DFT results

DFT-HSE06 predicts that nitrogen substituting for oxygen near the interface of amorphous SiO2 on amorphous InGaZnO4 (1.3 Å into the a-InGaZnO4 from interface 1) (remark: one site in one model; one charge is only metastable; the glass itself may hold the carrier; includes a wider rearrangement of the stack; an unsure charge correction; this method missed its lab check) has a (+5/+4) charge transition level above the a-InGaZnO4 VBM of 2.98 eV. TASK gives a Ga vacancy with added 2 H near the interface of amorphous Al2O3 on amorphous InGaZnO4 (2.2 Å into the a-InGaZnO4 from interface 1) (remark: one site in one model; one charge is only metastable; the glass itself may hold the carrier; the passivant doesn't stay bonded at the defect; includes a wider rearrangement of the stack; an unsure charge correction; the same calculation in HSE06 missed its lab check) a (+5/+1) charge transition level above the a-InGaZnO4 VBM of -0.11 eV. HISS gives C substituting for O, with H added, near the a-HfO2/a-InGaZnO4 interface (3.1 Å into the a-InGaZnO4 from interface 1) (remark: one site in one model; one charge is only metastable; the glass itself may hold the carrier; its depth differs with its charge; the same calculation in HSE06 missed its lab check) a (+1/0) charge transition level above the a-InGaZnO4 VBM of 4.14 eV.